First-principles data

oxygen vacancy in TiN(111)/a-HfO2/TiN(111) stack with 5.2 extra O atoms per nm², interface #2, 1.6 Å from the electrode's outermost atomic layer, first shell of 3 Hf and 3 Ti, 8.6×10¹³/cm² by LAK (remark: one site in one model) => defect-induced gain in Bader electrons of the electrode 0.55
F on O's site in a stack of orthorhombic Hf0.5Zr0.5O2 between TiN(111) electrodes with 5.6 more O per nm², 3.8 Å from the electrode's outer plane at interface 1, in the orthorhombic Hf0.5Zr0.5O2, at a site bonded to 2 Hf + 1 Zr, 6.3×10¹³ per cm² by LAK (remark: one site in one model) => defect-induced gain in Bader electrons of the electrode 0.32, atoms-in-molecules (AIM) net charge on the fluorine atom -0.82 e